{"formula": "SbP", "case": "two-dimensional structure, biaxially strained in-plane by +4.5%", "xc": "PBE", "remark": "doubtful", "electron affinity χ [eV]": 4.3}
{"formula": "PtSSe", "sg": "P2₁/m", "case": "two-dimensional structure, layer count 1", "xc": "vdW-DF-cx", "electron affinity χ [eV]": 4.5}
{"formula": "tetragonal LaOCl(100) surface", "sg": "P4/nmm", "case": "film 10.2 angstroms in thickness", "xc": "PBEsol", "electron affinity χ [eV]": 1.5}
{"formula": "Sc2O3", "sg": "P-3m1", "case": "(0001) surface, 16.7 Å film", "xc": "PBEsol", "electron affinity χ [eV]": 3.2}
{"formula": "scheelite-type PbWO₄(001) surface", "sg": "I4₁/a", "case": "film 11.9 angstroms in thickness", "xc": "PBEsol", "electron affinity χ [eV]": 4.2}
{"formula": "MgO(001) surface", "case": "film 8.4 angstroms in thickness", "xc": "HSE03", "electron affinity χ [eV]": 1.5, "experiment": "MgO (Fm-3m): electron affinity = 1 eV"}
{"formula": "Sn₄C₃Ge(112̄0) surface", "sg": "R3m", "case": "film 7.5 angstroms in thickness", "xc": "PBE+D3(BJ)", "electron affinity χ [eV]": 4.3}
{"formula": "LiScO2", "sg": "P41212", "case": "(001) surface, 9.9 Å film", "xc": "LDA", "electron affinity χ [eV]": 1.9}